Task: estimate the PBEsol ΔSCF on r²SCAN+rVV10 geometries result for an F atom (in C2HF3O2; bonded to C; one of 3 alike) of reacted CF3COOH (turned into C3H4F3O2 (with CH3 from the slab, on Si)) on (101)-oriented α-cristobalite SiO₂ with surface concentrations of 2.4 × 10¹⁴ OSi(CH3)3/cm² and 2.4 × 10¹⁴ OH/cm² (coverage = 0.61/nm2) (remark: not checked against measurements; one of several forms of this termination; other products may be lower).
Answer: core-level F 1s binding-energy shift (relative to F bonded to C in gaseous CF3COOH) -1.57 eV